amorphous InGaZnO4 with a low mass density of 5.24 g cm⁻³, O atom (bonded to 1 In, 1 Ga and 2 Zn; 3.48 Å from the defect) at interstitial H (charge +1; as a hydroxyl; nearest metals Ga at 2.5 Å, Ga at 2.6 Å, Zn at 2.6 Å, In at 2.7 Å and Ga at 2.9 Å) by LAK on r²SCAN geometries (remark: such values missed their lab check; a learned potential made the glass; the sign means little, as η is near 1) -> ¹⁷O NMR quadrupolar coupling parameter C_Q 3.04 MHz